Simulation summary

BiBaSbB₂O₇ [R3] by DFT (PBEsol) (remark: doubtful: the cell and its end members may not have kept one structure) => mixing enthalpy with respect to R32 BaSb₂B₂O₇ and R32 BaBi₂B₂O₇ 0.725 meV atom⁻¹